Calculated properties

With DD-PBE0 + transition-state theory with r2SCAN prefactors, we obtain for oxygen vacancy in amorphous indium–zinc oxide (In:Zn atomic ratio 1:2) (156-atom supercell, sample 4) (remark: a learned potential made the glass; not checked against measurements) an Ea of defect diffusion in charge state +2, 100–400 °C of 1.05 eV and a log10 of the Arrhenius prefactor of the diffusivity in cm²/s for charge +2 between 100 and 400 °C of -2.6. Calculations on F on O's site in amorphous InGaZnO4 of low density (5.24 g/cm³) (at an O site originally bonded to Ga at 1.81 Å, Ga at 1.85 Å, Zn at 2.01 Å, Fermi level at the conduction band minimum, against ½F2 and ½O2) with HSE06 (relaxed in HSE06) (remark: a learned potential made the glass; not checked against measurements; one site in one model; may include the glass's own relaxation; the ion has left its site, so it's more like an interstitial near a neutral vacancy) yield an E_f (q = -1) of 0.86 eV. Calculations on the reaction [C2H3O2]* + AlMe3 → Me* + [C2H3O2]AlMe2* (AlMe3 = trimethylaluminium) at a full inhibitor layer of acetic acid (bound by AcOH + OH* → C2H3O2* + H2O; 5.4 per nm²) on amorphous Al2O3 with 7.2 OH per nm² (1.11 nm² cell, gas at 10 Pa) with transition-state theory on optB88-vdW//r2SCAN+rVV10 (remark: not checked against measurements; from a constrained structure, not a true saddle; one patch of a glass that a learned potential made; the product can fall back, so it assumes a further step that takes 1 s; the reference layer relaxed to a lower form; the slab has a lower form; with estimated vibrations) yield a log₁₀ of the net reaction rate per surface site (s⁻¹) at 150 °C, side reactions ignored of -18.8, a log₁₀ of the net reaction rate per surface site (s⁻¹) at 250 °C, side reactions ignored of -17.5 and a log₁₀ of the net reaction rate per surface site (s⁻¹) at 350 °C, side reactions ignored of -17.0. Calculations on the etch step (*O)SiF3 + HCl(g) → *OH + SiClF3(g) (HCl breaking the last Si-O back bond; once the site has reacted with 1 HF) on amorphous SiO2 with 4.1 F per nm² (at the Si that starts bonded to F at 1.56, F at 1.57, F at 1.57 and O at 1.61 Å, whose 1.61 Å bond breaks, 1.45 nm² cell) with transition-state theory on HSE06-D3(BJ)//r2SCAN+rVV10 (remark: r2SCAN+rVV10 missed its lab check on barriers; one patch of a glass that a learned potential made; one site of one small amorphous model; the surface is metastable, as it has a lower form) yield a log₁₀[r(1 Torr, 25 °C)/s⁻¹] for reaction from the gas phase (r per free site) of -17.5, a log₁₀[r(1 Torr, 250 °C)/s⁻¹] for reaction from the gas phase (r per free site) of -9.0, a log₁₀[r(1 Torr, 600 °C)/s⁻¹] for reaction from the gas phase (r per free site) of -4.4, a base-10 logarithm of the first-order rate constant in s⁻¹ for reaction of the adsorbed reactant at 25 °C of -11.1 and a base-10 logarithm of the first-order rate constant in s⁻¹ for reaction of the adsorbed reactant at 250 °C of -1.6. With BEEF-vdW on rev-vdW-DF2 geometries, we obtain for an ordered monolayer of the phosphonic acid C6H7O3P (R-PO(OH)2 → RPO3H* + ½ H2, R = phenyl) on bare Cu(100) surface (remark: this kind of calculation missed its lab check; at one density or more, a proton has passed between the heads, so the equation gives their average form) a packing density with the lowest energy per molecule among 3.94, 4.51 and 5.26 of 3.94 molecules/nm². Calculations on a free-standing (112) film of 8 cation layers cut from tetragonal (P42/nmc) Hf0.5Zr0.5O2 (indexed on a 3.6 × 3.6 × 5.2 Å cell, Hf and Zr in alternate planes, with 3 × (O added as a peroxide) on each face per 37 Å² cell) with r2SCAN+rVV10 (remark: not checked against measurements; only metastable; rough) yield a singlet-to-triplet excitation energy of 3.3 eV. Calculations on the reaction HfCp(OMe)3 → Hf(C5H5)(OMe)2* + OMe* (HfCp(OMe)3 = (cyclopentadienyl)trimethoxohafnium) at a full inhibitor layer of butanethiol (bound by BuSH → C4H9* + S* + ½ H2; 2.7 per nm²) on clean W(110) surface (1.48 nm² supercell, gas pressure 10 Pa) with transition-state theory on r2SCAN+rVV10 (remark: not checked against measurements; no saddle was found; the inhibitors move aside, over an unknown barrier; the product can fall back, so it assumes a further step that takes 1 s; the products lie above the transition state; with estimated vibrations) yield a log₁₀ of the net reaction rate per surface site (s⁻¹) at 150 °C, side reactions ignored of -24.2, a log₁₀ of the net reaction rate per surface site (s⁻¹) at 250 °C, side reactions ignored of -23.2 and a log₁₀ of the net reaction rate per surface site (s⁻¹) at 350 °C, side reactions ignored of -22.6. Calculations on a 4-layer stack of InSe in AbbA BccB CbbC BaaB stacking (stacking order: bottom → top, anions: uppercase) with HSE06 on r2SCAN+rVV10 geometries (remark: not checked against measurements) yield an average electrostatic potential at the atoms of layer 2 relative to those of layer 1 (layers numbered from the bottom) of 13.0 mV, an average electrostatic potential at the atoms of layer 3 relative to those of layer 2 (layers numbered from the bottom) of 0.6 mV and an average electrostatic potential at the atoms of layer 4 relative to those of layer 3 (layers numbered from the bottom) of -12.7 mV. Calculations on tetragonal (P42/nmc) Hf0.5Zr0.5O2 with Al on 6.25% of the cation sites and compensating vacancies on 1.56% of the O sites (stress-free, one quasi-random Hf15Zr15Al2O63 cell) with DFT (LDA) (remark: not checked against measurements) yield a calculated bandgap energy (counting any defect levels) of 4.1 eV. With DFT-r2SCAN, we obtain for an O atom (bonded to 2 In and 2 Zn; 2.70 Å from the defect) at interstitial H (charge -1; as H on metal; nearest metals Zn at 1.8 Å, In at 1.9 Å, Zn at 3.0 Å, Zn at 3.1 Å and In at 3.2 Å) in amorphous 4:2:3 indium-gallium-zinc oxide (remark: such values missed their lab check; a learned potential made the glass; usually not the lowest form at this charge) a ¹⁷O quadrupolar coupling constant C_Q of -1.37 MHz and an electric field gradient asymmetry parameter of 0.69. With ωB97M-V without VV10//ωB97X-D3(BJ), we obtain for gaseous SbF2Br (name: bromodifluoroantimony) a total dipole moment of 3.20 D. Calculations on the second intermediate in Ge–O bond cleavage of Ge(OH)₂F-OGe(OH)₃ (GeO₂ cluster model) by HCl in water (3 further explicit waters, etchant at 1 mol/L, its parts already together, associative path; at this point: adduct) with B3LYP-D4/C-PCM yield a germanium–oxygen separation along the bond to the leaving group of 1.987 Å, a germanium–chlorine distance in the new bond of 2.185 Å and an entering group–reaction centre–leaving group bond angle of 90 degrees. Calculations on an In atom (bonded to 5 O; 3.70 Å from the defect) at interstitial H (charge +1; as a hydroxyl; nearest metals Ga at 2.3 Å, Ga at 2.5 Å, Zn at 2.7 Å, Ga at 3.3 Å and In at 3.3 Å) in amorphous 2:1:2 indium-gallium-zinc oxide with DFT-r2SCAN (remark: not checked against measurements; a learned potential made the glass; includes a lasting rearrangement of the glass; without the cell's charged background, about 0.2 eV higher per unit of positive charge; with the core hole its sign may differ) yield an initial-state In 1s binding energy relative to the average for indium in the defect-free film of 0.05 eV and a ΔEB(In 1s, initial state) with respect to the same site in the defect-free cell of 0.01 eV. With HSE06 on r2SCAN geometries (VASP), we obtain for N on C's site at the stacking fault (4,1) on (0001) in SiC [P63mc] (4H polytype, Zhdanov numbers counted towards the Si face, charge +1) (remark: not checked against measurements; uncertain by about 0.005 eV from the potential step across the fault) a segregation energy (on the site nearest the fault plane, negative if bound, from the bulk's hexagonal site, from the side of the polar fault on which the guest's energy is lower) of 0.095 eV and a segregation energy (on the lowest site near the fault, negative if bound, from the bulk's hexagonal site, from the side of the polar fault on which the guest's energy is lower) of 0.036 eV. With transition-state theory on rev-vdW-DF2//r2SCAN+rVV10, we obtain for the reaction O-H* + SiMe3(NMe2) → O-SiMe3* + HNMe2 (SiMe3(NMe2) = (dimethylamino)trimethylsilane) on OH/H₂O-terminated GaN(0001), with OH on 3/4 and H₂O on 1/4 of the topmost Ga atoms (1.05 nm² supercell, gas pressure 10 Pa) (remark: this method missed its lab check on sticking probabilities; the polar slab has an unscreened field; the saddle may be that of another motion; the slab has a lower form; with estimated vibrations) a log₁₀ of the net reaction rate per surface site (s⁻¹) at 150 °C, side reactions ignored of -16.3, a log₁₀ of the net reaction rate per surface site (s⁻¹) at 250 °C, side reactions ignored of -14.1, a log₁₀ of the net reaction rate per surface site (s⁻¹) at 350 °C, side reactions ignored of -12.6 and a log₁₀ of the net reaction rate per surface site (s⁻¹) at 450 °C, side reactions ignored of -11.6. Calculations on the gas-phase reaction MgCp2(PH3) → MgCp2 + PH3 with PBE0-D3(BJ) (remark: a ligand is only loosely held) yield an interatomic distance from magnesium to the phosphorus atom of the leaving ligand in the reactant of 5.582 Å, a Σ(Wiberg-Mayer bond orders) to the leaving ligand of 0.00, a net Bader charge on the leaving group in the reactant of -0.01 e and a vertical electronic dissociation energy (unrelaxed fragments) of 12 kJ mol⁻¹. With r2SCAN on r2SCAN+rVV10 geometries, we obtain for a surface Mo atom (bonded to H, O and 10 Mo; 1.2 Å below the adsorbate-free surface's top heavy atom) beside reacted EtSH (split into C2H5S (on Mo) and H (on Mo)) on O(2×1)/Mo(110) with threefold-hollow adsorption at θ_O = 0.5 (surface coverage 0.89 nm⁻²) (remark: other products may be lower) a Bader atomic charge q(Mo) in the electronic ground state of 0.47 e and a Bader charge of Mo with the core hole (hole charge included) of 0.01 e. Calculations on the band of the twist of NH2 bonded to two Si (mixed with the Mo-N stretch of N bonded to Mo and Si; one mode per cell) at the reacting site before the step N-MoCl4* + NH3 → N-MoCl3(NH2)* + HCl (earlier: MoCl5 binds at N-H and loses Cl as HCl; one surface proton had also moved) on (0001) surface of β-Si₃N₄ bearing 6.0 NH₂ and 6.0 NH per square nanometer (slab model with a cell area of 1.5 nm²) with DFT-PBEsol (remark: not checked against measurements) yield a per-cell infrared absorption intensity for light polarized normal to the surface of 75 km/mol. With DD-r2SCAN, we obtain for Sn on Hf's site next to a vacancy of O in monoclinic HfO2 [P21/c] (on the O site with 3 Hf neighbours at a mean 2.08 Å, net spin 0 μB at charge +2 and 1 μB at charge +1, in a metastable form at charge +2) (remark: one charge is never the lowest (negative U); the host also self-traps holes; such barriers missed their lab check, and real ones can be far lower) a classical barrier to hole trapping by the defect in charge state +1, from configuration-coordinate curves of 0.91 eV and a Marcus barrier for valence-band hole capture by the +1 charge state of 0.71 eV. With HSE06+rVV10 on r2SCAN+rVV10 geometries, we obtain for free-standing monolayer 1H-MoS₂ with one Re_Mo substitutional defect and one adsorbed Ir atom (remark: not checked against measurements) a through-sheet diffusion barrier from where the atom lands of 2.93 eV. Calculations on an O atom (bonded to 1 Si at 1.63 Å, 1 Zn at 1.91 Å and 1 In at 2.18 Å; 0.9 Å into the amorphous InGaZnO4 from the interface) in a stack of model 2 of the amorphous SiO₂/amorphous InGaZnO₄ heterostructure with DFT-HSE06 (remark: one small model of the interface) yield a ground-state IAO charge of O of -1.02 e. Calculations on clean Si₀.₅Ge₀.₅(100)-p(2×2) with buckled dimers and adsorbed NO (molecular adsorbate, areal density 0.82 nm⁻²) with HSE06-D3//r2SCAN+rVV10 (remark: the same calculation in r2SCAN+rVV10 missed its lab check; one random arrangement of the alloy; at best metastable, as a reacted form is lower in r2SCAN+rVV10; a bond of the surface opens) yield an adsorption energy (negative if bound) of -1.17 eV. Calculations on the gas-phase dissociative electron attachment e⁻ + Mg(OH)(OMe) → Mg(OMe) + OH⁻ with PBE0-D3(BJ)//ωB97X-D3(BJ) (remark: not checked against measurements) yield a thermochemical reaction threshold ΔE(0 K) of 2.80 eV. Calculations on B-substituted wurtzite GaN (8.33% cation-site substitution) ((0001) thin film under +1% biaxial strain, one quasirandom Ga₄₄B₄N₄₈ supercell) with DFT-PBEsol (remark: not checked against measurements) yield a k_t² of 1.5 %. Calculations on the reaction SiH4(g) → SiH3* + H* (dissociative adsorption) at the two atoms of one dimer (bare Si and bare Si) on clean Si0.75Ge0.25(001)-2×1 (2.41 nm² cell) with transition-state theory on rev-vdW-DF2//r2SCAN+rVV10 (remark: r2SCAN+rVV10 missed its lab check on barriers; one random arrangement of the alloy) yield a log₁₀ of the first-order rate constant for reaction from the adsorbed state, in s⁻¹, at 800 °C of 10.5. With DFT-r2SCAN, we obtain for an O atom (bonded to 2 Ga and 1 Zn; 2.66 Å from the defect) at an O vacancy (charge 0; the missing O was bonded to 1 Ga and 3 Zn; nearest metals Ga at 1.4 Å, Zn at 1.7 Å, Zn at 2.0 Å, Zn at 2.2 Å and In at 2.9 Å) in amorphous In-Ga-Zn oxide (In:Ga:Zn = 1:1:2) (remark: not checked against measurements; a learned potential made the glass; with the core hole its sign may differ) an initial-state O 1s binding energy relative to the average for oxygen in the defect-free film of 0.03 eV and a ΔEB(O 1s, initial state) with respect to the same site in the defect-free cell of -0.15 eV. With B3LYP-D4/C-PCM, we obtain for the intermediate in the aqueous cleavage of the Si-H bond of Si(OH)-H on an edge of a ten-atom cage cut from silicon and capped with H, as on a (100) face (a cluster model of silicon) by water (3 further explicit waters, in pure water, associative path; at this point: adduct) a silicon–hydrogen separation along the bond to the leaving group of 1.502 Å. Calculations on Ga at the Ti position (Ga_Ti) in tetragonal barium titanium oxide [P4mm] with r2SCAN with HSE06 band edges + a polaron self-interaction correction (remark: the perfect host is probably unstable at 0 K; a charge may not be stable; this method missed its lab check on levels) yield a no-phonon line energy for electron trapping by the defect in charge state 0 of 2.94 eV, a relaxation energy E_rel (electron capture, initial charge 0) of 0.87 eV, an average phonon energy ⟨ħω⟩ for electron trapping at a defect of charge 0 of 52 meV, a lower bound on the Huang–Rhys factor S for electron capture in charge state 0 of 16.8, a classical energy barrier to non-radiative electron capture by the defect in charge state 0 of 1.22 eV and a free-to-bound emission linewidth at 300 K (electron capture in charge state 0) of 0.57 eV. Calculations on atomic C adsorbed on Rh(111) precovered with 4.0 CO per nm² (1.01 nm² cell) with rev-vdW-DF2 yield a shortest C–Rh bond length between adsorbate and surface of 1.88 Å. With RPBE ΔSCF on r2SCAN+rVV10 geometries, we obtain for an Al atom (bonded to 2 C and Cl, and to 3 Ir of the surface) of intact adsorbed AlMe2Cl on clean Ir(111) surface (surface coverage 0.98 nm⁻²) (remark: not checked against measurements; partly dissociated, with a bond stretched by over 18%) a vacuum-referenced Al 2p3/2 BE shift (adsorbate-free substrate's work function added) from the vapor-phase Me2AlCl value for Al with bonds to 2 C and Cl of -2.04 eV. Calculations on the reaction Zr(NH3)* + 4 F* → Zr vacancy + ZrF4(NH3)(g) at a top Zr atom (originally bonded to 6 F) on (100) surface of β-ZrF₄ (in-plane supercell area: 1.54 nm2) with RPBE//r2SCAN+rVV10 (remark: not checked against measurements) yield an etch product desorption energy of 0.74 eV. Calculations on the gas-phase reaction Se(nPr)Cl → SeCl + nPr with r2SCAN-D4//PBE0-D3(BJ) yield a bond dissociation enthalpy (BDE) at 298 K of 238.0 kJ mol⁻¹.